Computed values

When Mo2RhIr (Pmm2, orthorhombic) is calculated with DFT (r2SCAN), the plasma frequency is 6.75 eV, the rms electron group velocity at EF is 6.10 ×10⁵ m/s, the ρ0λ product is 6.89 ×10⁻¹⁶ Ω m², the smallest intraband plasma frequency is 6.29 eV, the maximum plasma frequency is 7.41 eV and the ρλ along the most favorable axis is 5.59 ×10⁻¹⁶ Ω m².

When CaYCuSi3 (Fmmm, orthorhombic) is calculated with DFT (r2SCAN), the plasma frequency is 3.48 eV, the rms electron group velocity at EF is 4.82 ×10⁵ m/s, the ρ0λ product is 20.9 ×10⁻¹⁶ Ω m², the smallest intraband plasma frequency is 2.61 eV, the maximum plasma frequency is 3.93 eV and the ρλ along the most favorable axis is 16.2 ×10⁻¹⁶ Ω m².

When Mg3ZrFe8 (R3m, rhombohedral) is calculated with DFT (r2SCAN), the plasma frequency is 3.54 eV, the rms electron group velocity at EF is 3.09 ×10⁵ m/s, the ρ0λ product is 16.9 ×10⁻¹⁶ Ω m², the smallest intraband plasma frequency is 3.37 eV, the maximum plasma frequency is 3.63 eV and the ρλ along the most favorable axis is 16.5 ×10⁻¹⁶ Ω m².

When TiNbSn4 (I4/mcm, tetragonal) is calculated with DFT (r2SCAN), the plasma frequency is 3.35 eV, the rms electron group velocity at EF is 3.75 ×10⁵ m/s, the ρ0λ product is 18.3 ×10⁻¹⁶ Ω m², the smallest intraband plasma frequency is 2.99 eV, the maximum plasma frequency is 3.98 eV and the ρλ along the most favorable axis is 13.0 ×10⁻¹⁶ Ω m².

We ran DFT (r2SCAN) on SrZrZn4 (P6/mmm, hexagonal) and found that its plasma frequency is 3.56 eV, its rms electron group velocity at EF is 5.14 ×10⁵ m/s, its ρ0λ product is 20.9 ×10⁻¹⁶ Ω m², its smallest intraband plasma frequency is 2.09 eV, its maximum plasma frequency is 4.11 eV and its ρλ along the most favorable axis is 16.3 ×10⁻¹⁶ Ω m².

We ran DFT (r2SCAN) on Ba2PdAuAl6 (R-3m) and found that its plasma frequency is 3.13 eV, its rms electron group velocity at EF is 6.08 ×10⁵ m/s, its ρ0λ product is 32.0 ×10⁻¹⁶ Ω m², its smallest intraband plasma frequency is 3.12 eV, its maximum plasma frequency is 3.14 eV and its ρλ along the most favorable axis is 31.1 ×10⁻¹⁶ Ω m².

When Ni2PtSn (Fm-3m) is calculated with DFT (r2SCAN), the plasma frequency is 6.35 eV, the rms electron group velocity at EF is 6.20 ×10⁵ m/s and the ρ0λ product is 7.60 ×10⁻¹⁶ Ω m².

When PdCu2Ag (Fm-3m, cubic) is calculated with DFT (r2SCAN), the plasma frequency is 6.78 eV, the rms electron group velocity at EF is 9.37 ×10⁵ m/s and the ρ0λ product is 10.3 ×10⁻¹⁶ Ω m².

We ran DFT (r2SCAN) on La2Ni4ZnAs3 (P-4m2, tetragonal) and found that its plasma frequency is 3.54 eV, its rms electron group velocity at EF is 3.81 ×10⁵ m/s, its ρ0λ product is 15.9 ×10⁻¹⁶ Ω m², its smallest intraband plasma frequency is 2.79 eV, its maximum plasma frequency is 3.86 eV and its ρλ along the most favorable axis is 13.1 ×10⁻¹⁶ Ω m².

We ran r2SCAN+rVV10 on Ba2SrSn2Sb4 (C2/m) and found that its plasma frequency is 2.47 eV, its rms electron group velocity at EF is 5.06 ×10⁵ m/s, its ρ0λ product is 45.5 ×10⁻¹⁶ Ω m², its smallest intraband plasma frequency is 1.14 eV, its maximum plasma frequency is 3.38 eV and its ρλ along the most favorable axis is 25.6 ×10⁻¹⁶ Ω m².

We ran DFT (r2SCAN) on Tm2Co3Ga9 (Cmcm) and found that its plasma frequency is 2.98 eV, its rms electron group velocity at EF is 3.92 ×10⁵ m/s, its ρ0λ product is 23.3 ×10⁻¹⁶ Ω m², its smallest intraband plasma frequency is 2.27 eV, its maximum plasma frequency is 3.35 eV and its ρλ along the most favorable axis is 18.9 ×10⁻¹⁶ Ω m².

We ran DFT (r2SCAN) on Sr2Zn3InAl4 (P-4m2) and found that its plasma frequency is 5.10 eV, its rms electron group velocity at EF is 8.21 ×10⁵ m/s, its ρ0λ product is 16.2 ×10⁻¹⁶ Ω m², its smallest intraband plasma frequency is 4.26 eV, its maximum plasma frequency is 5.47 eV and its ρλ along the most favorable axis is 14.4 ×10⁻¹⁶ Ω m².

When Ca5In2 (Ibam) is calculated with DFT (r2SCAN), the plasma frequency is 1.20 eV, the rms electron group velocity at EF is 2.53 ×10⁵ m/s, the ρ0λ product is 103 ×10⁻¹⁶ Ω m², the smallest intraband plasma frequency is 0.89 eV, the maximum plasma frequency is 1.34 eV and the ρλ along the most favorable axis is 76.7 ×10⁻¹⁶ Ω m².

When BaRu2Al9 (P6/mmm) is calculated with DFT (r2SCAN), the plasma frequency is 3.63 eV, the rms electron group velocity at EF is 4.99 ×10⁵ m/s, the ρ0λ product is 20.1 ×10⁻¹⁶ Ω m², the smallest intraband plasma frequency is 3.07 eV, the maximum plasma frequency is 4.56 eV and the ρλ along the most favorable axis is 13.5 ×10⁻¹⁶ Ω m².

When Y3Pd5 (P-62m, hexagonal) is calculated with DFT (r2SCAN), the plasma frequency is 3.11 eV, the rms electron group velocity at EF is 3.92 ×10⁵ m/s, the ρ0λ product is 22.4 ×10⁻¹⁶ Ω m², the smallest intraband plasma frequency is 2.89 eV, the maximum plasma frequency is 3.53 eV and the ρλ along the most favorable axis is 18.6 ×10⁻¹⁶ Ω m².

When Pd3Cu (Imm2, orthorhombic) is calculated with DFT (r2SCAN), the plasma frequency is 5.25 eV, the rms electron group velocity at EF is 3.78 ×10⁵ m/s, the ρ0λ product is 8.39 ×10⁻¹⁶ Ω m², the smallest intraband plasma frequency is 4.89 eV, the maximum plasma frequency is 5.75 eV and the ρλ along the most favorable axis is 6.63 ×10⁻¹⁶ Ω m².

When BaSrSi4 (C2221, orthorhombic) is calculated with DFT (r2SCAN), the plasma frequency is 0.44 eV, the rms electron group velocity at EF is 2.29 ×10⁵ m/s, the ρ0λ product is 627 ×10⁻¹⁶ Ω m², the smallest intraband plasma frequency is 0.39 eV, the maximum plasma frequency is 0.48 eV and the ρλ along the most favorable axis is 556 ×10⁻¹⁶ Ω m².

When Y2Mg3Cu (R-3m, rhombohedral) is calculated with DFT (r2SCAN), the plasma frequency is 3.50 eV, the rms electron group velocity at EF is 4.24 ×10⁵ m/s, the ρ0λ product is 17.7 ×10⁻¹⁶ Ω m², the smallest intraband plasma frequency is 3.46 eV, the maximum plasma frequency is 3.52 eV and the ρλ along the most favorable axis is 17.5 ×10⁻¹⁶ Ω m².

We ran DFT (r2SCAN) on Zr4Ru3Rh (Pmmm) and found that its plasma frequency is 4.54 eV, its rms electron group velocity at EF is 5.18 ×10⁵ m/s, its ρ0λ product is 13.6 ×10⁻¹⁶ Ω m², its smallest intraband plasma frequency is 4.15 eV, its maximum plasma frequency is 4.87 eV and its ρλ along the most favorable axis is 12.0 ×10⁻¹⁶ Ω m².

We ran r2SCAN+rVV10 on Ca5YSe6 (C2/m, monoclinic) and found that its plasma frequency is 2.82 eV, its rms electron group velocity at EF is 6.09 ×10⁵ m/s, its ρ0λ product is 38.3 ×10⁻¹⁶ Ω m², its smallest intraband plasma frequency is 2.73 eV, its maximum plasma frequency is 2.98 eV and its ρλ along the most favorable axis is 34.8 ×10⁻¹⁶ Ω m².

When ScGa6Al (P4/mmm, tetragonal) is calculated with DFT (r2SCAN), the plasma frequency is 6.68 eV, the rms electron group velocity at EF is 8.65 ×10⁵ m/s, the ρ0λ product is 10.2 ×10⁻¹⁶ Ω m², the smallest intraband plasma frequency is 6.54 eV, the maximum plasma frequency is 6.97 eV and the ρλ along the most favorable axis is 9.70 ×10⁻¹⁶ Ω m².

We ran DFT (r2SCAN) on Zr2Pd9In (P4/mmm) and found that its plasma frequency is 3.05 eV, its rms electron group velocity at EF is 5.18 ×10⁵ m/s, its ρ0λ product is 29.6 ×10⁻¹⁶ Ω m², its smallest intraband plasma frequency is 2.79 eV, its maximum plasma frequency is 3.17 eV and its ρλ along the most favorable axis is 26.7 ×10⁻¹⁶ Ω m².

When ScVB3 (Cmcm) is calculated with DFT (r2SCAN), the plasma frequency is 3.95 eV, the rms electron group velocity at EF is 3.94 ×10⁵ m/s, the ρ0λ product is 13.5 ×10⁻¹⁶ Ω m², the smallest intraband plasma frequency is 3.11 eV, the maximum plasma frequency is 5.08 eV and the ρλ along the most favorable axis is 8.03 ×10⁻¹⁶ Ω m².

When ScMg15 (P-6m2, hexagonal) is calculated with DFT (r2SCAN), the plasma frequency is 4.22 eV, the rms electron group velocity at EF is 6.09 ×10⁵ m/s, the ρ0λ product is 18.3 ×10⁻¹⁶ Ω m², the smallest intraband plasma frequency is 3.07 eV, the maximum plasma frequency is 4.70 eV and the ρλ along the most favorable axis is 15.3 ×10⁻¹⁶ Ω m².